First-principles data

The O-Mo pair (O_{i}–Mo_{In}) in bixbyite In2O3 in Ia-3 (most stable geometry for each charge state) was studied in r2SCAN (remark: not checked against measurements), where its relaxation volume ΔV_rel of the 0 charge state equals 1.8 Å³.